formula	symmetry	system	functional	remark	result
HP3-SiS2(110) surface	-	8.0 Å thick layer	PBE+D3(BJ)	doubtful: it includes the strain energy of another functional's geometry	surface energy per unit area 0.75 J m-2
3R-TaS2	R3m, no. 160	2D slab, 1 layer thick	PBE+D3(BJ)	-	E_f -1.06 eV atom⁻¹
rock-salt PbSe(001) surface	Fm-3m, no. 225	12.4 Å thick layer	SevenNet-l3i5 (machine-learned potential)	-	surface energy per unit area 0.14 J m-2
RbBa2PCl2	P-6m2, no. 187	-	DFT-PBEsol	-	average electron effective mass 0.35 mₑ